formula & symmetry & method & remark & electron effective mass [electron masses] \\
\hline
Bi₂TiMoO₈ & C2, #5 & RPBE & doubtful & 1.56 \\
Sn₂GeSi₃N₈ & Pm, #6 & DFT (PBE) & - & 0.33 \\